## a-InGaZnO4 at a low density of 4.75 g/cm³, In atom (bonded to 4 O and 1 H; to 5 O without the defect; 1.98 Å from the defect) at an O vacancy holding two H (charge 0; as two H on metals; the missing O was bonded to 2 In and 1 Ga; nearest metals Ga at 1.7 Å, In at 2.0 Å, In at 2.4 Å, Ga at 3.3 Å and Zn at 3.8 Å)
DFT-r2SCAN results
remark: not checked against measurements; a learned potential made the glass; with the core hole its sign may differ
initial-state In 1s core-level shift (CLS) from the mean In binding energy in the defect-free film: 0.27 eV
ΔEB(In 1s, initial state) with respect to the same site in the defect-free cell: 0.55 eV